CuFe2ScZr2 (#107), (110) plane strained biaxially by +3.6%; GAM; N(E) within ~0.4 eV of EF: 0.870 states/eV per atom